crystal; case; functional; remark; core-level O 1s binding-energy shift (relative to its element's mean in the defect-free film) [eV]
amorphous InGaZnO4 of low density (5.24 g/cm³); O atom (neighbours Ga at 1.82 Å (which has 4 O), In at 2.15 Å (6 O), In at 2.18 Å (5 O)), defect-free, quenched sample 4; LAK ΔSCF on r2SCAN geometries; "not checked against measurements; a learned potential made the glass"; -0.50